{"compound": "polar o-phase (Pca21) ZrO₂ (111) film with 5 layers of metal ions and vacuum on both sides", "system": "bulk P along [001], H₂O surface density of 3 per 46 Å² on each of the two faces", "method": "r²SCAN+rVV10", "remark": "not checked against measurements; includes the effect of the field from its faces' net charge", "surface excess stress per side of the slab, parallel to the 7.17 Å cell axis (negative if compressive) [N/m]": -1.16, "half the slab's total excess 2D stress perpendicular to the 7.17 Å lattice vector (tensile positive) [N/m]": -0.03, "magnitude of the shear component of the excess stress per face along the 7.17 Å axis [N/m]": 0.48}